At the r2SCAN meta-GGA level, Hf3MoN4 [Imm2] shows an electronic DOS in a window of about ±0.2 eV centered on the Fermi energy of 0.344 states/eV per atom.